When Al Σ5(210) GB + 2Co is calculated with VASP (PBEsol), the grain boundary formation energy is -0.324 J m⁻², the energy of segregation is -1.04 eV per solute and the excess free volume per unit boundary area is 0.640 Å.
We ran DFT-PBE on W Σ5(310) GB + 2B and found that its grain boundary formation energy is -2.16 J m⁻², its work of separation is 6.12 J m⁻², its E_seg of the least bound solute is -4.31 eV and its excess free volume per unit boundary area is 0.463 Å.